DFT results

We ran PBEsol on a vacancy of W next to interstitial H in 2H-WS2 (space group P63/mmc) (2H polytype, at the measured lattice, charge -1, Cs symmetry) (remark: the ground state's spin is unsure) and found that its H–S bond length at the defect is 1.376 angstrom.